With r²SCAN, we obtain for tetragonal intermetallic Nb2Ni2Ir [P4/mbm] a stiffness coefficient c11 of 422 GPa, a stiffness coefficient c12 of 168 GPa, a stiffness coefficient c13 of 185 GPa, a stiffness coefficient c33 of 360 GPa, a stiffness coefficient c44 of 117 GPa and a stiffness coefficient c66 of 138 GPa.

With r²SCAN, we obtain for orthorhombic intermetallic WMo2Al [Ama2] a stiffness coefficient c44 of 177 GPa, a stiffness coefficient c55 of 119 GPa and a stiffness coefficient c66 of 119 GPa.

Calculations on SrBiO3 [R3] with r²SCAN yield a stiffness coefficient c15 of 4.6 GPa.

Calculations on orthorhombic intermetallic Sc2MgPt2 [Immm] with r²SCAN yield a stiffness coefficient c11 of 185 GPa, a stiffness coefficient c12 of 78.9 GPa, a stiffness coefficient c13 of 90.2 GPa, a stiffness coefficient c22 of 262 GPa, a stiffness coefficient c23 of 64.5 GPa and a stiffness coefficient c33 of 173 GPa.

Calculations on monoclinic sodium yttrium pyrophosphate (NaYP2O7) [P21] with r²SCAN yield a stiffness coefficient c46 of -1.0 GPa.

With r²SCAN, we obtain for orthorhombic intermetallic ThRh [Cmcm] a stiffness coefficient c44 of 35.9 GPa, a stiffness coefficient c55 of 29.7 GPa and a stiffness coefficient c66 of 6.1 GPa.

With r²SCAN, we obtain for Ba3ScAl2O8 [C2/m] a stiffness coefficient c46 of -6.2 GPa.

With r2SCAN+rVV10, we obtain for C10H8N6 [P21] a stiffness coefficient c46 of 0.4 GPa.

With r²SCAN, we obtain for hexagonal intermetallic SrMg6Ga4 [P-6m2] a stiffness coefficient c11 of 74.5 GPa, a stiffness coefficient c12 of 36.2 GPa, a stiffness coefficient c13 of 25.1 GPa, a stiffness coefficient c33 of 101 GPa and a stiffness coefficient c44 of 39.9 GPa.

With r²SCAN, we obtain for Fe2N [P-1] a stiffness coefficient c44 of 73.4 GPa, a stiffness coefficient c55 of 90.3 GPa, a stiffness coefficient c66 of 80.4 GPa, a stiffness coefficient c14 of -0.7 GPa, a stiffness coefficient c15 of -1.7 GPa and a stiffness coefficient c16 of -7.9 GPa.

With r²SCAN, we obtain for cubic perovskite RbPbF3 [Pm-3m] a stiffness coefficient c11 of 99.3 GPa, a stiffness coefficient c12 of 18.3 GPa and a stiffness coefficient c44 of 7.5 GPa.

With r2SCAN+rVV10, we obtain for AgGeSeS2 [C2/m] a stiffness coefficient c11 of 32.4 GPa, a stiffness coefficient c12 of 11.6 GPa, a stiffness coefficient c13 of 10.5 GPa, a stiffness coefficient c22 of 101 GPa, a stiffness coefficient c23 of 27.5 GPa and a stiffness coefficient c33 of 36.2 GPa.

Calculations on monoclinic C4H2O4Pb [P21/c] with r2SCAN+rVV10 yield a stiffness coefficient c11 of 32.0 GPa, a stiffness coefficient c12 of 11.3 GPa, a stiffness coefficient c13 of 18.6 GPa, a stiffness coefficient c22 of 40.9 GPa, a stiffness coefficient c23 of 12.7 GPa and a stiffness coefficient c33 of 38.4 GPa.

Calculations on orthorhombic Ba4MnTaO8 (barium manganese tantalum oxide) [Cmmm] with r2SCAN+U (remark: elastically unstable) yield a stiffness coefficient c44 of 41.5 GPa, a stiffness coefficient c55 of -5.2 GPa and a stiffness coefficient c66 of 40.9 GPa.

With r²SCAN, we obtain for monoclinic intermetallic WNi3Rh [P21/m] a stiffness coefficient c44 of 64.1 GPa, a stiffness coefficient c55 of 87.3 GPa, a stiffness coefficient c66 of 75.2 GPa, a stiffness coefficient c15 of -16.4 GPa, a stiffness coefficient c25 of 4.5 GPa and a stiffness coefficient c35 of 0.6 GPa.

With r²SCAN, we obtain for orthorhombic Rh3Te2 (rhodium telluride) [Cmcm] a stiffness coefficient c44 of 66.1 GPa, a stiffness coefficient c55 of 63.2 GPa and a stiffness coefficient c66 of 51.5 GPa.

Calculations on monoclinic intermetallic Eu5Pt2 [C2/c] with r²SCAN yield a stiffness coefficient c44 of 22.6 GPa, a stiffness coefficient c55 of 21.6 GPa, a stiffness coefficient c66 of 9.8 GPa, a stiffness coefficient c15 of 0.9 GPa, a stiffness coefficient c25 of -1.2 GPa and a stiffness coefficient c35 of -0.4 GPa.

With r2SCAN+U, we obtain for monoclinic SrFe3O(PO4)3 [P21/m] a stiffness coefficient c46 of -1.1 GPa.

With r²SCAN, we obtain for orthorhombic La2GaSi3 (lanthanum gallium silicide) [Imm2] a stiffness coefficient c11 of 118 GPa, a stiffness coefficient c12 of 51.3 GPa, a stiffness coefficient c13 of 61.3 GPa, a stiffness coefficient c22 of 111 GPa, a stiffness coefficient c23 of 53.8 GPa and a stiffness coefficient c33 of 174 GPa.

Calculations on Ag3MnF7 [Cm] with r2SCAN+U yield a stiffness coefficient c46 of 4.3 GPa.

Calculations on monoclinic ordered Mg0.5Hg0.5O [C2/c] with r²SCAN yield a stiffness coefficient c44 of 38.5 GPa, a stiffness coefficient c55 of 49.9 GPa, a stiffness coefficient c66 of 29.3 GPa, a stiffness coefficient c15 of 57.1 GPa, a stiffness coefficient c25 of 8.3 GPa and a stiffness coefficient c35 of -32.4 GPa.

With r²SCAN, we obtain for rhombohedral intermetallic Nb3Mn2Co7 [R-3m] a stiffness coefficient c11 of 269 GPa, a stiffness coefficient c12 of 136 GPa, a stiffness coefficient c13 of 89.8 GPa, a stiffness coefficient c33 of 253 GPa, a stiffness coefficient c44 of 77.4 GPa and a stiffness coefficient c14 of 6.5 GPa.

Calculations on Cu3Ga4Se8 [P-4] with r²SCAN yield a stiffness coefficient c11 of 75.2 GPa, a stiffness coefficient c12 of 42.8 GPa, a stiffness coefficient c13 of 46.5 GPa, a stiffness coefficient c33 of 78.5 GPa, a stiffness coefficient c44 of 34.7 GPa and a stiffness coefficient c66 of 35.2 GPa.

Calculations on orthorhombic intermetallic CrCoNi6 [Amm2] with r²SCAN yield a stiffness coefficient c44 of 152 GPa, a stiffness coefficient c55 of 149 GPa and a stiffness coefficient c66 of 144 GPa.